At the PBE level, InGaAs2 (space group Cm) shows a ⟨d⟩ from the As site to its 4 NNs of 2.588 angstrom.
At the PBEsol level, GaAl5As6 (space group Cm) shows a ⟨d⟩ from the As site to its 4 NNs of 2.459 angstrom.
At the PBE level, In4AlP4As (space group Cm) shows a ⟨d⟩ from the As site to its 4 NNs of 2.606 angstrom.
According to PBEsol, Ga3AlN2As2 (space group Cm) has a ⟨d⟩ from the As site to its 4 NNs of 2.399 angstrom.